Crystal; Case; Theory; Remark; Interlayer binding energy (in AbBcA BaAcB stacking) [meV/Å²]; Peak interlayer shear stress (out of AbBcA BaAcB stacking) [MPa]
a bilayer of α-In2Se3-type Al2Se3 (fourfold side down) sliding from AbBcA BaAcB to AbBcA CbBaC stacking; sites lettered from the bottom, anions in capitals; rev-vdW-DF2; "not checked against measurements; rough, as the gap is nearly or fully closed; sensitive to the choice of valence shells"; 16.94; 284